{"formula": "low-density a-InGaZnO4 (ρ = 4.75 g/cm³)", "case": "In atom (with a share of the trapped electrons; neighbours O at 2.12, 2.18 and 2.30 Å; nearest metal Ga at 3.04 Å; 1.62 Å from the defect) at an O vacancy (charge 0; the missing O was bonded to 3 In and 1 Ga; nearest metals In at 1.6 Å, In at 2.2 Å, In at 2.5 Å, Ga at 2.6 Å and Zn at 3.4 Å)", "xc": "DFT (r2SCAN)", "remark": "not checked against measurements; a learned potential made the glass; with the core hole its sign may differ", "initial-state In 1s binding-energy shift (relative to its element's mean in the defect-free film) [eV]": 0.10, "initial-state In 1s binding-energy shift (relative to the same atom without the defect) [eV]": -0.01}